DFT results

Calculations on MnPdSi (Pnma) with r2SCAN meta-GGA yield a m(Mn) of 3.54 μB and a m(Si) of -0.15 μB. With r2SCAN meta-GGA, we obtain for the barium titanium sulfide BaTi<sub>4</sub>S<sub>8</sub> (R-3m, rhombohedral) a bulk elastic modulus of 42 GPa. With r2SCAN meta-GGA, we obtain for tetragonal SrRhIrGa₂ intermetallic (I4̄m2) a maximum ρλ over the transport axes of 55.0 ×10⁻¹⁶ Ω m². With r2SCAN+rVV10, we obtain for orthorhombic rubidium potassium telluride (RbK₂Te₃) (Cmcm) a bandwidth of hyperbolic dispersion of 2.08 eV and a mean ε2 over 800–2500 nm (interband only, no Drude term) of 0.17.